First-principles data

| formula | symmetry | case | functional | mean outward shift of the defect site's first shell of neighbours [Å] | largest shift of a host atom [Å] |
|---|---|---|---|---|---|
| 2H-gallium monoarsenide | - | neutral Ga-on-As antisite defect, 36-atom cell | DFT (PBEsol) | -0.012 | 0.062 |
| TiReGe | P31m | neutral Ge-on-Ti antisite defect, 27-atom cell | DFT (PBE) | -0.005 | 0.153 |
| Ni3Al4 | P-1 | neutral Ni-on-Al antisite defect (site 2 of 2), 35-atom cell | DFT (PBE) | 0.020 | 0.199 |
| GeAlAsSe | P4/mmm | neutral As-on-Se antisite defect, 32-atom cell | DFT (PBE) | -0.065 | 0.073 |
| Ba2ZrTiO6 | Fm-3m | neutral Zr-site vacancy, 40-atom cell | DFT (r2SCAN) | 0.113 | 0.119 |
| SnSeS | Imma | neutral S vacancy, 24-atom cell | DFT (r2SCAN) | 0.099 | 0.439 |
| Hf2ZrTiO8 | I-4 | neutral Hf-on-Ti antisite defect, 48-atom cell | DFT (r2SCAN) | 0.135 | 0.136 |
| dibismuth tritelluride | R-3m | neutral Bi-site vacancy, under +1% of biaxial strain in the (0001) plane, 35-atom cell | PBE+D3(BJ) | -0.034 | 0.142 |
| lanthanum hexaboride | Pm-3m | neutral La-site vacancy, 28-atom cell | DFT (PBEsol) | -0.008 | 0.012 |
| TiCrCo4 | F-43m | neutral Ti-on-Co antisite defect, 24-atom cell | DFT (PBE) | 0.019 | 0.099 |
| GaAlSb2 | R3m | neutral Ga-site vacancy, 28-atom cell | DFT (PBEsol) | -0.334 | 0.339 |
| TaPt3SSe7 | P3m1 | neutral S-on-Se antisite defect (site 5 of 7), 36-atom cell | PBE+D3(BJ) | -0.282 | 0.311 |
| ZnCdTe2 | I-42d | neutral Zn-site vacancy, 32-atom cell | DFT (PBEsol) | -0.189 | 0.190 |
| MgZn5S3Te3 | Pm | neutral Zn-on-Te antisite (site 1 of 3), 24-atom cell | DFT (r2SCAN) | -0.081 | 0.459 |
| Sc3In2AlN6 | P3m1 | neutral N-site vacancy (site 4 of 6), 36-atom cell | DFT (PBE) | 0.125 | 0.201 |
| NbRu2Al | Fm-3m | neutral Nb-site vacancy, 32-atom cell | DFT (r2SCAN) | -0.006 | 0.043 |